DFT results

Task: estimate the SCC-DFTB+LJ (tight binding) result for a neutral lattice vacancy (v_C) in rhombohedral graphite (carbon) in R3̄m (supercell of 32 atoms) (remark: doubtful: the moment doesn't fit the electron count, so bands are partly filled on this k-mesh).
Answer: net spin moment of the cell 1.778 μB and largest spin moment on one atom 0.419 μB

Task: estimate the PBEsol result for a (112̄0)-oriented surface of Tl₃AsSe₃ (thallium arsenic selenide) in R3m (4.9-Å-thick slab).
Answer: surface energy 0.2 J/m2

Q: What does HSE06@PBE give for a (010)-oriented surface of ordered Ga₀.₅Al₀.₅As in Cm (10.0-Å-thick slab)?
A: The theoretical band gap is 2.0 eV.

Task: estimate the PBE result for a slab cut parallel to the (101̄0) plane of Ta₂C (ditantalum carbide) (t ≈ 8 Å, outermost Ta atoms replaced with W).
Answer: density of states within about 0.2 eV of the Fermi level 0.636 states/eV per atom

Q: What does PBE+U give for ordered Mg₀.₅Cd₀.₂₅Zn₀.₂₅O in P4/mmm (remark: doubtful: the gap is so narrow that the bands may be inverted)?
A: The mean electron mass is 0.20 m_e.

Task: estimate the PBEsol result for Zr replacing Nb (Zr_Nb) in WC-type niobium mononitride (substitution level 1/18).
Answer: lattice constant a 2.942 Å, lattice constant c 2.858 Å, mean distance from the doped site to its 6 nearest neighbours 2.259 Å and change in volume per atom 0.634 %

Q: What does PW91 give for a (001)-oriented surface of tetragonal tungsten silicide (11.7-Å-thick slab) (remark: doubtful: it includes the strain energy of another functional's geometry)?
A: The surface energy is 2.4 J/m2.

When CuGaSe2 (I-42d) is measured, the formation enthalpy is -316.6 kJ/mol.
Task: estimate the SevenNet-l3i5 (machine-learned potential) result for chalcopyrite copper gallium selenide.
Answer: energy of formation -0.5 eV/atom

Q: What does r2SCAN give for a (100)-oriented surface of tetragonal zirconium oxide sulfide in P4/nmm (10.7-Å-thick slab)?
A: The ionization energy is 6.2 eV.

Task: estimate the r2SCAN result for a (101̄0)-oriented surface of Li₆AgZn in R3̄m (3.9-Å-thick slab) (remark: doubtful: it includes the strain energy of another functional's geometry).
Answer: surface energy 0.6 J/m2

Task: estimate the PBE0@PBE result for a 2D sheet of P-gold monobromide (2-layer stack).
Answer: theoretical band gap 3.3 eV

Task: estimate the rev-vdW-DF2 result for a neutral missing Ti atom (v_Ti) in YTiGe in P4/nmm (supercell of 24 atoms).
Answer: density of states within about 0.4 eV of the Fermi level 1.180 states/eV per atom

Task: estimate the PET-OMat-S (machine-learned potential) result for ordered Na₀.₅Li₀.₅NbO₃ in R3.
Answer: energy of mixing from LiNbO3 and NaNbO3 in the R3c structure 15.20 meV/atom

Task: estimate the r2SCAN result for a neutral missing Cd atom (v_Cd) in CaCdSi₂O₆ in C2/c (supercell of 40 atoms).
Answer: theoretical widest gap near the Fermi level 4.389 eV and theoretical gap between filled and empty levels 0.000 eV

Task: estimate the PBEsol+D3 result for ordered Ga₀.₅Al₀.₅N in P3m1.
Answer: volume 11 Å³/atom

Q: What does LDA give for the (001) surface of Ruddlesden-Popper Ba2SnO4 in I4/mmm (6.6 Å film)?
A: The surface energy is 0.6 J/m2.

Measurements on bulk MgGeP2 (sphalerite, F-43m) find a band gap of 2.0 eV.
Task: estimate the PBEsol result for a (110)-oriented surface of chalcopyrite magnesium germanium diphosphide (4.1-Å-thick slab).
Answer: theoretical smallest direct gap 1.421 eV

Q: What does LDA give for a (110)-oriented surface of CoCuAl in F4̄3m (3.9-Å-thick slab)?
A: The density of states within about 0.2 eV of the Fermi level is 0.984 states/eV per atom, the spin polarisation near the Fermi level is -46.40 % and the largest spin moment on one atom is 0.585 μB.

Q: What does optB88-vdW give for ordered W₀.₂₅Mo₀.₇₅S₁.₅Te₀.₅ in Pm?
A: The volume is 21 Å³/atom.

Task: estimate the r2SCAN+D3(BJ)-ATM result for the (110) surface of LaIrP in I41md (8.7 Å film).
Answer: density of states within about 0.2 eV of the Fermi level 0.500 states/eV per atom

Task: estimate the PBE+D3 result for a (112̄0)-oriented surface of ordered In₀.₅Al₀.₅P₀.₅As₀.₅ in P3m1 (8.1-Å-thick slab).
Answer: ionization energy 5.4 eV

Q: What does revPBE give for ordered In₀.₇₅Ga₀.₂₅Te₀.₂₅Se₀.₇₅ in P3m1?
A: The theoretical gap between filled and empty levels is 0.149 eV.

Task: estimate the r2SCANh result for Ga₅AlAs₆ in P3m1.
Answer: theoretical widest gap near the Fermi level 1.502 eV and theoretical gap between filled and empty levels 1.502 eV

Q: What does PBE give for a (112̄0)-oriented surface of ZrNbSi₂ in R3̄m (5.6-Å-thick slab)?
A: The surface energy is 1.9 J/m2.